| crystal | space group | functional | mean atomic volume [Å^3/atom] |
|---|---|---|---|
| LiAcNpO5 | No. 15 | r2SCAN+U | 15.2 |
| Zr2I5Cl | No. 38 | r2SCAN+rVV10 | 37.1 |
| Hf4CoPdP2 | No. 6 | r²SCAN | 16.9 |
| BaPd3Au2 | No. 191 | r²SCAN | 20.5 |
| Mg5Pt4In | No. 123 | r²SCAN | 16.8 |
| Tl4Ce3InS8 | No. 166 | r2SCAN+rVV10 | 27.1 |
| Y4GaSn | No. 15 | r²SCAN | 28.6 |
| MgRh2Al2 | No. 127 | r²SCAN | 14.9 |
| RuSb4 | No. 15 | r2SCAN+rVV10 | 26.3 |
| C17H12O5 | P21 | r2SCAN+rVV10 | 9.2 |
| Sc6GaS5 | C2/m | r²SCAN | 18.3 |
| Y4Ni4In | No. 12 | r²SCAN | 20.1 |